DFT results

When Co4 Sb3 Sn1 Zr8 (space group Cm) is calculated with PBEsol, the mean distance from the Zr site to its first shell of neighbours is 2.630 Å.